- Al3Cu3Rh (space group R3m, rhombohedral): PET-OMat-S (machine-learned potential) lowest zone-center optical phonon frequency (negative if imaginary) 53.92 cm⁻¹
- As4BeGeMgPb (space group C2, monoclinic): PET-MAD-S 1.6+D3(BJ) (machine-learned potential) lowest zone-center optical phonon frequency (negative if imaginary) 38.84 cm⁻¹
- Al4Mo3 (space group I4/mmm, tetragonal): PET-OMAD-S (machine-learned potential) lowest zone-center optical phonon frequency (negative if imaginary) 118.4 cm⁻¹
- O2SeY4 (space group R-3m, rhombohedral): DFT-PBEsol lowest zone-center optical phonon frequency (negative if imaginary) 67.99 cm⁻¹
- Li2SeTa2Te3 (space group P3m1, trigonal): DFT-r2SCAN lowest zone-center optical phonon frequency (negative if imaginary) 31.48 cm⁻¹
- Hg5La2Zn3 (space group C2, monoclinic): MACE-MPA-0 (machine-learned potential) lowest zone-center optical phonon frequency (negative if imaginary) -26.95 cm⁻¹
- Hf6C (space group P-31m): DFT-HSE06 lowest zone-center optical phonon frequency (negative if imaginary) 89.51 cm⁻¹
- Al2CrMn (space group P4/mmm, tetragonal): PET-OMat-S (machine-learned potential) lowest zone-center optical phonon frequency (negative if imaginary) 170.0 cm⁻¹
- Ir7Mo (space group P-6m2, hexagonal): DFT-PBEsol lowest zone-center optical phonon frequency (negative if imaginary) 92.96 cm⁻¹
- Se4W3 (space group R-3, rhombohedral): MACE-MPA-0 (machine-learned potential) lowest zone-center optical phonon frequency (negative if imaginary) 59.36 cm⁻¹
- Ti2TaNbCu2Al10 (space group I4/mmm): DFT-PBEsol lowest zone-center optical phonon frequency (negative if imaginary) 55.14 cm⁻¹
- Nb2Ti3V4 (space group P-3m1, trigonal): SevenNet-l3i5 (machine-learned potential) (remark: doubtful: it relaxed to a cell whose proportions differ from the given one's by over 8%) lowest zone-center optical phonon frequency (negative if imaginary) 85.37 cm⁻¹
- C5H12Cl2N4OZn (space group P-1, triclinic), at 3 GPa: PET-OMat-S+D3(BJ) (machine-learned potential) lowest zone-center optical phonon frequency (negative if imaginary) 59.01 cm⁻¹
- AsCCl (space group I4mm, tetragonal): MACE-MPA-0+D3(BJ) (machine-learned potential) lowest zone-center optical phonon frequency (negative if imaginary) 42.59 cm⁻¹
- CuSi2V2 (space group P4/mbm, tetragonal): SevenNet-0 (machine-learned potential) lowest zone-center optical phonon frequency (negative if imaginary) 118.3 cm⁻¹
- Al3AsP2 (space group Immm, orthorhombic): SevenNet-l3i5 (machine-learned potential) lowest zone-center optical phonon frequency (negative if imaginary) 58.30 cm⁻¹
- Ga3Te2Se2 (space group C2/m): DFT-PBEsol lowest zone-center optical phonon frequency (negative if imaginary) 20.65 cm⁻¹
- MgRhSi2 (space group P21/m): DFT-PBEsol lowest zone-center optical phonon frequency (negative if imaginary) 101.9 cm⁻¹
- Co3Zn4 (space group R-3m, rhombohedral): DFT-PBEsol lowest zone-center optical phonon frequency (negative if imaginary) 84.61 cm⁻¹
- F4Xe (space group I4/m, tetragonal): PET-MAD-S 1.6+D3(BJ) (machine-learned potential) lowest zone-center optical phonon frequency (negative if imaginary) 116.7 cm⁻¹
- C24H20ClNO2Se2 (space group P-1, triclinic): rVV10 lowest zone-center optical phonon frequency (negative if imaginary) 21.54 cm⁻¹
- HgPb2SSe2 (space group Cmc2_1, orthorhombic): SevenNet-l3i5 (machine-learned potential) lowest zone-center optical phonon frequency (negative if imaginary) 25.89 cm⁻¹
- AsBeNa (space group P6_3/mmc, hexagonal), +2% biaxial strain in the (10-10) plane, other dimensions held: DFT-r2SCAN lowest zone-center optical phonon frequency (negative if imaginary) 61.86 cm⁻¹, orientationally averaged electronic relative permittivity ε_r,∞ 7.043, n_∞ (orientational average) 2.654
- GeSi5 (space group P-3m1, trigonal), +1% uniaxial strain along [0001]: GFN1-xTB (tight binding) lowest zone-center optical phonon frequency (negative if imaginary) 49.10 cm⁻¹
- Cu2Ge4VZr (space group P4mm, tetragonal): DFT-PBEsol lowest zone-center optical phonon frequency (negative if imaginary) 97.91 cm⁻¹
- NaC9H7O7 (space group P-1): r2SCAN+D3(BJ) lowest zone-center optical phonon frequency (negative if imaginary) 57.15 cm⁻¹, orientationally averaged electronic relative permittivity ε_r,∞ 2.680, n_∞ (orientational average) 1.637
- In5MnPt6 (space group Immm, orthorhombic): SevenNet-0 (machine-learned potential) (remark: doubtful: it relaxed to a cell whose proportions differ from the given one's by over 8%) lowest zone-center optical phonon frequency (negative if imaginary) 31.29 cm⁻¹
- BiPt16Zr (space group C2/m, monoclinic): DFT-r2SCAN lowest zone-center optical phonon frequency (negative if imaginary) 64.53 cm⁻¹
- NbPd4Ti (space group C2/m, monoclinic): DFT-PBEsol lowest zone-center optical phonon frequency (negative if imaginary) 101.1 cm⁻¹
- H6InTl (space group Fm-3m, cubic): DFT (LDA) lowest zone-center optical phonon frequency (negative if imaginary) 150.1 cm⁻¹
- Co3FeTi4 (space group P4/mmm, tetragonal): SevenNet-0 (machine-learned potential) lowest zone-center optical phonon frequency (negative if imaginary) 72.86 cm⁻¹
- Sc2MnNi3 (space group Cmmm): PET-OMat-S (machine-learned potential) lowest zone-center optical phonon frequency (negative if imaginary) 87.52 cm⁻¹